First-principles data

| Formula | Symmetry | Case | Functional | Remark | Isotropic hyperfine parameter a for ²⁷Al [MHz] | ²⁷Al anisotropic hyperfine constant b (A∥ = a + 2b) [MHz] |
|---|---|---|---|---|---|---|
| wurtzite aluminium nitride | No. 186 | vacancy–scandium complex (V_N–Sc_Al), charge -1, spin 1, about Cs symmetry, nucleus: Al with 3 N at 1.91 to 1.93 Å, 2.82 Å from the atom with the most spin | PBEsol on HSE06 geometries | the isotropic part lacks core polarization | 117 | 8.27 |